First-principles data

* Fe2VF6 [P42/mnm], temperature: 300, grain: 50: r²SCAN+U (remark: without scattering by spins) maximum directional κ<sub>L</sub> at 300 K from the r2SCAN+U phonon Boltzmann transport equation 11.18 W m⁻¹ K⁻¹, κ<sub>l</sub>,avg (300 K, isotopically pure, BTE, r²SCAN+U) 8.95 W m⁻¹ K⁻¹, lattice thermal conductivity along the a axis at 300 K from the Boltzmann transport equation with r2SCAN+U 7.78 W m⁻¹ K⁻¹, b-axis κ<sub>L</sub> at 300 K from the phonon BTE with r2SCAN+U 7.78 W m⁻¹ K⁻¹, κ<sub>L</sub> along c at 300 K (r2SCAN+U, phonon BTE) 11.18 W m⁻¹ K⁻¹